Simulation summary

| crystal | symmetry | expt. | functional | theoretical min. direct gap [eV] |
|---|---|---|---|---|
| rock salt CaS | Fm-3m | smallest direct gap 5.34 eV (NaCl type, single crystal, 2 K, direct gap at X point) | HSE06 | 4.32 |